First-principles data

| compound | symmetry | case | functional | remark | result |
|---|---|---|---|---|---|
| SrSnOTe | #62 | - | r2SCAN+rVV10 and r2SCAN | - | hole-polaron mass m_pol 0.95 m0 |
| KCu(SO4)2 | #12 | - | r2SCAN shifted to the HSE06 gap | - | α at 589 nm (direct transitions only) 20 per μm |
| YAuOSe | #129 | 197Au Mössbauer parameters | DFT (r2SCAN) | - | gold quadrupole splitting Δ 0.47 mm/s; gold electric field gradient (Vzz) 4.42 ×10²¹ V/m²; η of the EFG at Au 0.00 |
| diamond (C) | - | substitutional arsenic impurity paired with a substitutional germanium impurity | hybrid DFT (HSE06) | As_C–Ge_C(-1) is lower with its parts further apart; shallow levels aren't counted | lowest stable net charge -1 e |
| LiBaP | #194 | - | r2SCAN with spin–orbit coupling | - | intrinsic a-axis conductivity per unit relaxation time (σa/τ) at T = 600 K 2.2e-05 ×10¹⁸ per Ω m s; intrinsic c-axis conductivity normalised by the relaxation time τ at 600 K 1.8e-05 ×10¹⁸ per Ω m s |
| Ru2AuGa3 | P4/mmm | 197Au Mössbauer spectrum | DFT (r2SCAN) | - | gold quadrupole splitting Δ -2.21 mm/s; gold electric field gradient (Vzz) -20.8 ×10²¹ V/m²; η of the EFG at Au 0.00 |
| antiperovskite Co3InN | - | - | DFT (r2SCAN) | - | one-dimensional r.m.s. amplitude of vibration of cobalt atoms at 298 K 0.067 Å; one-dimensional r.m.s. amplitude of vibration of indium atoms at 298 K 0.063 Å; one-dimensional r.m.s. amplitude of vibration of nitrogen atoms at 298 K 0.063 Å |
| ZnBeSe2 | #122 | - | DFT (r2SCAN) | - | hole-polaron mass m_pol 0.76 m0 |
| Ag2MgCr2O8 | Amm2 | - | DFT (r2SCAN) | - | one-dimensional r.m.s. amplitude of vibration of silver atoms at 0 K 0.047 Å; one-dimensional r.m.s. amplitude of vibration of magnesium atoms at 0 K 0.063 Å; one-dimensional r.m.s. amplitude of vibration of chromium atoms at 0 K 0.045 Å; one-dimensional r.m.s. amplitude of vibration of oxygen atoms at 0 K 0.070 Å |
| Si5O(PO4)6 | #148 | niobium-on-silicon substitution, 6c position, (x, y, z) = (0, 0, 0.18), growth chemical potentials minimizing the defect's E_form | r2SCAN with HSE06 band edges | - | defect formation energy E^f for a mid-gap Fermi level 1.37 eV |
| Ag2CdSnSe2S2 | #42 | - | r2SCAN+rVV10 | - | root-mean-square displacement of sulfur atoms along a at 298 K 0.127 Å; rms vibrational amplitude of S in the b direction at 298 K 0.178 Å; r.m.s. amplitude of thermal vibration of S along the c-axis at T = 298 K 0.139 Å |
| Cs2RbIrO4 | #119 | - | DFT (r2SCAN) | - | iridium electric field gradient (Vzz) 26.8 ×10²¹ V/m²; η of the EFG at Ir 0.00 |
| Sc4AuC2P | P-6m2 | - | DFT (r2SCAN) | - | gold electric field gradient (Vzz) 27.2 ×10²¹ V/m²; η of the EFG at Au 0.00; size of the Au NMR quadrupolar coupling CQ 359 MHz; highest-frequency Au NQR line 180 MHz |
| HgBiAs | #156 | - | r2SCAN+rVV10 | - | arsenic electric field gradient (Vzz) -0.12 ×10²¹ V/m²; size of the As NMR quadrupolar coupling CQ 0.924 MHz; highest-frequency As NQR line 0.462 MHz |
| BaAuF | #63 | 197Au Mössbauer parameters | r2SCAN+rVV10 | - | gold quadrupole splitting Δ 2.63 mm/s; gold electric field gradient (Vzz) 23.3 ×10²¹ V/m²; η of the EFG at Au 0.62 |
| PbCrTeO6 | C2 | - | r2SCAN with spin–orbit coupling | - | Cr orbital moment for magnetization along [0.46 0.19 1] -0.033 μ_B; Cr orbital moment for magnetization along [−0.21 1 −0.43] -0.032 μ_B |
| cubic Cu3N | - | cadmium-on-copper substitution, Δμ from equilibrium with the host's decomposition products | r2SCAN with HSE06 band edges | further charges may be stable | defect formation energy E^f for a mid-gap Fermi level 0.75 eV |
| CsBaMnS4 | #11 | - | r2SCAN with spin–orbit coupling | - | magnetocrystalline anisotropy constant 0.0026 MJ/m³; MCA energy 0.0032 meV per magnetic atom |
| K2HgF6 | P-3m1 | - | DFT (r2SCAN) | - | mercury electric field gradient (Vzz) 6.75 ×10²¹ V/m²; η of the EFG at Hg 0.02 |
| Ba2BiInO6 | Fm-3m | - | HSE06 with spin–orbit coupling | - | intrinsic carrier concentration ni at T = 600 K 1e+16 cm⁻³; intrinsic carrier concentration ni at T = 900 K 3.6e+17 cm⁻³ |
| CuAu2Br6 | #14 | 197Au Mössbauer parameters | r2SCAN+rVV10 | - | gold quadrupole splitting Δ 0.78 mm/s; gold electric field gradient (Vzz) 7.30 ×10²¹ V/m²; η of the EFG at Au 0.20 |
| DyCr4Al8 | #139 | - | DFT (r2SCAN) | - | Neel point ignoring 4f magnetism 1710 K; largest spin-wave velocity 130 km s⁻¹ |
| ZnInGaO4 | #160 | vanadium-on-zinc substitution, growth conditions most conducive to defect formation | r2SCAN with HSE06 band edges | further charges may be stable | defect formation energy E^f for a mid-gap Fermi level -2.52 eV |
| Co5Ni6Pd | #65 | - | r2SCAN with spin–orbit coupling | - | orbital moment per Pd atom (M ∥ c) 0.025 μ_B; palladium orbital moment m_orb for S ∥ a 0.029 μ_B |
| ZnGe0.643Si0.357As2 | #122 | disordered solid solution | hybrid DFT (HSE06) | - | calculated bowing parameter b of the energy gap 0.19 eV |
| Co2PtSi4 | R-3m | - | DFT (r2SCAN) | - | platinum electric field gradient (Vzz) -35.7 ×10²¹ V/m²; η of the EFG at Pt 0.00 |
| Sc3AuGa2 | #123 | - | DFT (r2SCAN) | - | gold electric field gradient (Vzz) -1.14 ×10²¹ V/m²; η of the EFG at Au 0.00; size of the Au NMR quadrupolar coupling CQ 15.0 MHz; highest-frequency Au NQR line 7.52 MHz |
| CuAuF6 | R-3 | at 300 K | DFT (r2SCAN) | - | intragrain lattice thermal conductivity along a for a grain size of 100 nm 4.5 W/mK; single-grain lattice thermal conductivity κl (b axis, 100 nm grain) 4.5 W/mK; grain-interior phonon thermal conductivity parallel to c at 100 nm grain size 6.6 W/mK |
| Bi2ZnMnO6 | R3 | - | r2SCAN+U | - | r.m.s. amplitude of thermal vibration of O along the c-axis at T = 298 K 0.086 Å; root-mean-square displacement of oxygen perpendicular to the c axis at 298 K 0.089 Å |
| CoTi2S4 | #12 | neutral titanium vacancy, at the Ti-rich extreme | DFT (r2SCAN) | - | E_f (unrelaxed) 4.44 eV |
| cubic NdTe(100) on SiO2(001) (P41212) | - | - | r2SCAN+rVV10 | - | interface dipole potential -0.23 eV |
| MgPtAl2 | #63 | - | DFT (r2SCAN) | - | platinum electric field gradient (Vzz) 11.4 ×10²¹ V/m²; η of the EFG at Pt 0.16 |